Calculations on MnO₃₂Sr₁₆V₇ [Pmmm, orthorhombic] with r²SCAN+U yield a V/N of 13.2 Å³ per atom.
With r2SCAN, we obtain for Ga₉Ru₅Y₂ [I4/mmm, tetragonal] an E_form of -0.57 eV per atom.
Calculations on Pd₃Ta₂ [I4/mmm, tetragonal] with r2SCAN yield an E_form of -0.31 eV per atom.
Calculations on Hf₃InTc₂ [P4/mmm, tetragonal] with r2SCAN yield a shear modulus μ of 74 GPa and an elastic modulus of 192 GPa.